Crystal & Symmetry & Theory & Result \\
\hline
Bi$_2$AgSe$_3$Cl & P2$_1$/m & r2SCAN+rVV10 & rms vibrational amplitude of silver along a single axis at T = 298 K 0.155 Å; rms vibrational amplitude of bismuth along a single axis at T = 298 K 0.121 Å; rms vibrational amplitude of selenium along a single axis at T = 298 K 0.109 Å; rms vibrational amplitude of chlorine along a single axis at T = 298 K 0.136 Å \\
PtCo$_2$S$_4$ & Fd$\bar{3}$m & r2SCAN & rms vibrational amplitude of cobalt along a single axis at T = 298 K 0.072 Å; rms vibrational amplitude of platinum along a single axis at T = 298 K 0.077 Å; rms vibrational amplitude of sulfur along a single axis at T = 298 K 0.076 Å \\
Zn$_4$Pt$_4$La$_3$ & Immm & r2SCAN & rms vibrational amplitude of lanthanum along a single axis at T = 298 K 0.101 Å; rms vibrational amplitude of platinum along a single axis at T = 298 K 0.101 Å; rms vibrational amplitude of zinc along a single axis at T = 298 K 0.111 Å \\
Li$_3$TeO$_4$H & P2$_1$/m & r2SCAN+rVV10 & rms vibrational amplitude of lithium along a single axis at T = 298 K 0.121 Å; rms vibrational amplitude of hydrogen along a single axis at T = 298 K 0.186 Å; rms vibrational amplitude of tellurium along a single axis at T = 298 K 0.095 Å; rms vibrational amplitude of oxygen along a single axis at T = 298 K 0.114 Å \\
Cr$_4$SrSe$_8$ & R$\bar{3}$m & r2SCAN+rVV10 & rms vibrational amplitude of strontium along a single axis at T = 298 K 0.128 Å; rms vibrational amplitude of chromium along a single axis at T = 298 K 0.108 Å; rms vibrational amplitude of selenium along a single axis at T = 298 K 0.107 Å \\
GaCa$_3$N$_3$ & Cmcm & r2SCAN & rms vibrational amplitude of calcium along a single axis at T = 298 K 0.083 Å; rms vibrational amplitude of gallium along a single axis at T = 298 K 0.074 Å; rms vibrational amplitude of nitrogen along a single axis at T = 298 K 0.087 Å \\
CaGeP$_2$O$_8$ & C2/c & r2SCAN & rms vibrational amplitude of calcium along a single axis at T = 298 K 0.091 Å; rms vibrational amplitude of germanium along a single axis at T = 298 K 0.061 Å; rms vibrational amplitude of phosphorus along a single axis at T = 298 K 0.062 Å; rms vibrational amplitude of oxygen along a single axis at T = 298 K 0.083 Å \\
La2MgIrO6 & P21/c & r2SCAN & rms vibrational amplitude of lanthanum along a single axis at T = 298 K 0.075 Å; rms vibrational amplitude of magnesium along a single axis at T = 298 K 0.068 Å; rms vibrational amplitude of iridium along a single axis at T = 298 K 0.053 Å; rms vibrational amplitude of oxygen along a single axis at T = 298 K 0.085 Å \\
Ta$_3$AgO$_8$ & Ibam & r2SCAN & rms vibrational amplitude of silver along a single axis at T = 298 K 0.125 Å; rms vibrational amplitude of tantalum along a single axis at T = 298 K 0.058 Å; rms vibrational amplitude of oxygen along a single axis at T = 298 K 0.079 Å \\
ReCoCa$_2$O$_6$ & P2$_1$/c & r2SCAN+U & rms vibrational amplitude of calcium along a single axis at T = 298 K 0.085 Å; rms vibrational amplitude of cobalt along a single axis at T = 298 K 0.070 Å; rms vibrational amplitude of rhenium along a single axis at T = 298 K 0.057 Å; rms vibrational amplitude of oxygen along a single axis at T = 298 K 0.083 Å \\
half-Heusler RuNbSb & - & r2SCAN & rms vibrational amplitude of niobium along a single axis at T = 298 K 0.060 Å; rms vibrational amplitude of ruthenium along a single axis at T = 298 K 0.059 Å; rms vibrational amplitude of antimony along a single axis at T = 298 K 0.063 Å \\
MoCrBa$_2$O$_6$ & I4/mmm & r2SCAN+U & rms vibrational amplitude of barium along a single axis at T = 298 K 0.068 Å; rms vibrational amplitude of chromium along a single axis at T = 298 K 0.055 Å; rms vibrational amplitude of molybdenum along a single axis at T = 298 K 0.051 Å; rms vibrational amplitude of oxygen along a single axis at T = 298 K 0.075 Å \\
FeBa$_2$O$_4$ & P2$_1$/c & r2SCAN+U & rms vibrational amplitude of barium along a single axis at T = 298 K 0.099 Å; rms vibrational amplitude of iron along a single axis at T = 298 K 0.081 Å; rms vibrational amplitude of oxygen along a single axis at T = 298 K 0.123 Å \\
CrNiO$_4$ & Cmcm & r2SCAN+U & rms vibrational amplitude of nickel along a single axis at T = 298 K 0.072 Å; rms vibrational amplitude of chromium along a single axis at T = 298 K 0.067 Å; rms vibrational amplitude of oxygen along a single axis at T = 298 K 0.088 Å \\
Ba6Mg23 & Fm-3m & r2SCAN & rms vibrational amplitude of barium along a single axis at T = 298 K 0.128 Å; rms vibrational amplitude of magnesium along a single axis at T = 298 K 0.130 Å \\
Nb$_2$SnO$_6$ & R3m & r2SCAN & rms vibrational amplitude of tin along a single axis at T = 298 K 0.127 Å; rms vibrational amplitude of niobium along a single axis at T = 298 K 0.072 Å; rms vibrational amplitude of oxygen along a single axis at T = 298 K 0.095 Å \\